Simulation summary

Task: estimate the r2SCAN ΔSCF on r2SCAN+rVV10 geometries result for a C atom (bonded to 3 H and C; one of 2 alike) of intact adsorbed AlMe2(OiPr) on bare (-111) surface of monoclinic ZrO2 (surface coverage 0.75 nm⁻²) (remark: not checked against measurements).
Answer: shift in carbon 1s binding energy from that of carbon bonded to 3 H and one C in gaseous dimethylaluminium isopropoxide -0.54 eV, initial-state part of the C 1s shift (relative to C bonded to 3 H and C in gaseous AlMe2(OiPr)) 0.58 eV and ΔBE_fs(C 1s) relative to C bonded to 3 H and C in gas-phase AlMe2(OiPr) -1.12 eV